Simulation summary

| formula | space group | method | remark | result |
|---|---|---|---|---|
| cubic LiRbTe | F-43m, No. 216 | WC | doubtful: the cell is unstable against strain in DFT | elastic stiffness coefficient c11 28.22 GPa; elastic stiffness coefficient c12 10.98 GPa; elastic stiffness coefficient c44 -14.19 GPa |
| tetragonal ZrNbW2Ge2 | P4mm, No. 99 | HSE06 | doubtful: the cell is unstable against strain in DFT | elastic stiffness coefficient c11 210.8 GPa; elastic stiffness coefficient c12 273.0 GPa; elastic stiffness coefficient c13 124.5 GPa; elastic stiffness coefficient c33 388.3 GPa; elastic stiffness coefficient c44 86.10 GPa |
| tetragonal ScNbGe | P4/nmm, No. 129 | MACE-MPA-0 (machine-learned potential) | doubtful: the cell is unstable against strain in DFT | elastic stiffness coefficient c11 155.4 GPa; elastic stiffness coefficient c12 155.3 GPa; elastic stiffness coefficient c13 61.10 GPa; elastic stiffness coefficient c33 195.6 GPa; elastic stiffness coefficient c44 59.64 GPa |
| PbSiC | P-3m1 | HSE12s | doubtful: the cell is unstable against strain in DFT | elastic stiffness coefficient c11 100.2 GPa; elastic stiffness coefficient c12 36.37 GPa; elastic stiffness coefficient c13 17.80 GPa; elastic stiffness coefficient c33 85.03 GPa; elastic stiffness coefficient c44 -15.74 GPa |
| hexagonal Mg2HgBN3 | P63/mmc, No. 194 | PBEsol | doubtful: the cell is unstable against strain in DFT | elastic stiffness coefficient c11 105.5 GPa; elastic stiffness coefficient c12 155.6 GPa; elastic stiffness coefficient c13 42.20 GPa; elastic stiffness coefficient c33 230.9 GPa; elastic stiffness coefficient c44 15.20 GPa |
| tetragonal V7Cr | I4/mmm, No. 139 | PET-OMat-S (machine-learned potential) | - | elastic stiffness coefficient c11 193.5 GPa; elastic stiffness coefficient c12 198.0 GPa; elastic stiffness coefficient c13 135.8 GPa; elastic stiffness coefficient c33 250.9 GPa; elastic stiffness coefficient c44 -3.03 GPa |
| tetragonal RbNa2CuO2 | I4mm, No. 107 | PET-MAD-S 1.6+D3(BJ) (machine-learned potential) | - | elastic stiffness coefficient c11 76.20 GPa; elastic stiffness coefficient c12 23.65 GPa; elastic stiffness coefficient c13 33.06 GPa; elastic stiffness coefficient c33 48.97 GPa; elastic stiffness coefficient c44 -2.70 GPa |
| NaHgSbS4 | I-4 | LDA | doubtful: it relaxed to a cell whose proportions differ from the given one's by over 8% | elastic stiffness coefficient c11 25.46 GPa; elastic stiffness coefficient c12 22.56 GPa; elastic stiffness coefficient c13 16.45 GPa; elastic stiffness coefficient c33 17.74 GPa; elastic stiffness coefficient c44 8.34 GPa |
| V3In | Pm-3n | PET-OMAD-S (machine-learned potential) | - | elastic stiffness coefficient c11 163.2 GPa; elastic stiffness coefficient c12 150.4 GPa; elastic stiffness coefficient c44 -2.84 GPa |
| rhombohedral Pb3HgSe3Te | R3m, No. 160 | MACE-MPA-0 (machine-learned potential) | doubtful: the cell is unstable against strain in DFT | elastic stiffness coefficient c11 -2.74 GPa; elastic stiffness coefficient c12 101.9 GPa; elastic stiffness coefficient c13 35.74 GPa; elastic stiffness coefficient c33 60.54 GPa; elastic stiffness coefficient c44 -72.27 GPa |
| Rb4OSe | P4/mmm | PBEsol | doubtful: the cell is unstable against strain in DFT | elastic stiffness coefficient c11 26.89 GPa; elastic stiffness coefficient c12 14.95 GPa; elastic stiffness coefficient c13 10.32 GPa; elastic stiffness coefficient c33 46.92 GPa; elastic stiffness coefficient c44 -8.25 GPa |
| cubic Ti2PdAg | Fm-3m, No. 225 | PBEsol | doubtful: the cell is unstable against strain in DFT | elastic stiffness coefficient c11 130.8 GPa; elastic stiffness coefficient c12 150.8 GPa; elastic stiffness coefficient c44 37.41 GPa |